Calculations on Sr2TiSnO6 [I4/m, No. 87] (-0.75% [001] uniaxial strain) with DFT (PBEsol) yield an effective mass of electrons of 0.64 m_0.
With optB88-vdW, we obtain for Ba2TiSnO6 [Amm2, No. 38] (+0.8% [100] uniaxial strain) an effective mass of electrons of 0.39 m_0.
With DFT (PBEsol), we obtain for PbSi2N4 [P21/m] an effective mass of electrons of 0.41 m_0.
Calculations on MoO3 [Pna21, No. 33] with DFT (r2SCAN) yield an effective mass of electrons of 0.49 m_0.
With DFT (LDA), we obtain for In4GaAlN6 [Cm] an effective mass of electrons of 0.09 m_0.
With DFT (PBE), we obtain for Li2TaNbO6 [R-3, No. 148] (+1.5% [1-100] uniaxial strain) (remark: doubtful) an effective mass of electrons of 0.62 m_0.
With GLLB-SC, we obtain for Mg5ZnO6 [C2/m] an effective mass of electrons of 0.41 m_0.
With DFT (LDA), we obtain for ScIn3Ga2P6 [Cm, No. 8] an effective mass of electrons of 0.11 m_0.
With PBEsol+D3, we obtain for MgSiO3 [R32, No. 155] (+1.2% [1-100] uniaxial strain) an effective mass of electrons of 0.36 m_0.
With DFT (PBEsol), we obtain for a 2D sheet of W2SSe3 an effective mass of electrons of 0.32 m_0.
With PBEsol+D3(BJ), we obtain for Janus SnSSe [P3m1] (+1% biaxial strain in the (0001) plane) an effective mass of electrons of 0.25 m_0.
With DFT (LDA), we obtain for Ge3SiO8 [C2, No. 5] (under biaxial strain of -1% in the (001) plane) an effective mass of electrons of 0.46 m_0.
With DFT (r2SCAN), we obtain for Na3OCl [Pm-3m, No. 221] an effective mass of electrons of 0.38 m_0.
Calculations on In2Ge2O7 [Fd-3m, No. 227] (under biaxial strain of -1% in the (110) plane) with DFT (r2SCAN) yield an effective mass of electrons of 0.23 m_0.
With GLLB-SC, we obtain for Ti2Si3C5 [P3m1, No. 156] (P = 4 GPa) an effective mass of electrons of 0.82 m_0.
Calculations on GeSi7C8 [Pm] with TPSS (remark: doubtful) yield an effective mass of electrons of 0.35 m_0.
With rVV10, we obtain for BN [P63/mmc, No. 194] (under biaxial strain of +1.2% in the (0001) plane) an effective mass of electrons of 0.56 m_0.
Calculations on Mg2Zn2Se3Te [P3m1, No. 156] with DFT (PBE) yield an effective mass of electrons of 0.13 m_0.
With GLLB-SC, we obtain for tetragonal PbTiO3 [P4mm] (remark: doubtful) an effective mass of electrons of 1.00 m_0.
Calculations on InGa2Al2P5 [R3m, No. 160] with DFT (PBEsol) (remark: doubtful) yield an effective mass of electrons of 0.36 m_0.
Calculations on a sheet of Ga6Se5S with DFT (LDA) yield an effective mass of electrons of 0.18 m_0.
Calculations on ZnIn6GeN8 [P3m1, No. 156] with mBJ yield an effective mass of electrons of 0.10 m_0.
Calculations on a 2D sheet of W2TeSe3 with PW91 yield an effective mass of electrons of 0.41 m_0.
With DFT (r2SCAN), we obtain for Al3As2Sb [P3m1] (+1% biaxial strain in the (10-10) plane) an effective mass of electrons of 0.34 m_0.
Calculations on Pb2TiSnO6 [Pmm2] (+1.5% biaxial strain in the (100) plane, other dimensions held) with DFT (PBE) yield an effective mass of electrons of 0.58 m_0.
With PBE+D3(BJ), we obtain for AlB5N6 [P-62m, No. 189] (-1.5% [1-100] uniaxial strain) (remark: doubtful) an effective mass of electrons of 1.02 m_0.
Calculations on a 2D sheet of HfSnSeS3 (uniaxial ΔL/L0 = +1.6% along the in-plane direction orthogonal to a shortest lattice vector) with DFT (r2SCAN) yield an effective mass of electrons of 0.33 m_0.
With DFT (r2SCAN), we obtain for Ag3SnP7 [P21/m, No. 11] (under biaxial strain of +1% in the (001) plane) an effective mass of electrons of 0.38 m_0.
Calculations on NaLaTi2O6 [P4/mmm] with DFT (PBEsol) yield an effective mass of electrons of 0.57 m_0.
With GLLB-SC, we obtain for a 2D sheet of WMoS4 (biaxial strain ε∥ = +1.5%) an effective mass of electrons of 0.35 m_0.
With DFT (PBEsol), we obtain for CaLa2TiO6 [P21/c, No. 14] (-1.5% [010] uniaxial strain) (remark: doubtful: the differences between the cells may be largely numerical noise or rounding) an effective mass of electrons of 1.64 m_0.
Calculations on Ta2O5 [Pmmn, No. 59] (+1.5% [001] uniaxial strain) with DFT (PBEsol) yield an effective mass of electrons of 0.47 m_0.